r2SCAN predicts that an In dopant on a Sn site (In_Sn) in Au7Ag3Sn2 in #10 (site fraction 1/4) has a substitution energy E_sub of -0.38 eV.
r2SCAN predicts that a S dopant on a P site (S_P) in TiPt5P in #123 (site fraction 1/4) has a substitution energy E_sub of 2.01 eV.
PBEsol+D3 gives a Pb dopant on a Ga site (Pb_Ga) (site 1 of 8) in Ga8TeSe5S2 in #6 (site fraction 1/32) (remark: doubtful: it includes the strain energy of another functional's geometry) a substitution energy E_sub of 1.66 eV.
PBEsol predicts that Cd substituting for Al (site 3 of 6) in Al4As3Sb in Cm (1 in 24) (remark: doubtful) has a substitution energy E_sub of 1.02 eV.
HSE06 predicts that a Sn dopant on an Al site (Sn_Al) in La5Pd2Al in #69 (site fraction 1/4) has a substitution energy E_sub of -1.33 eV.
PET-OMat-S (machine-learned potential) gives a Co dopant on a Cu site (Co_Cu) in CuAl7 in #123 (site fraction 1/4) a substitution energy E_sub of -0.62 eV.
LDA gives a P dopant on a Se site (P_Se) in CdZn5SeTe5 in #156 (site fraction 1/4) (remark: doubtful: it includes the strain energy of another functional's geometry) a substitution energy E_sub of 1.68 eV.
HSE06 predicts that Se substituting for As (site 5 of 8) in InGa3Al4As8 in Cm (1 in 24) (remark: doubtful: it includes the strain energy of another functional's geometry) has a substitution energy E_sub of 0.77 eV.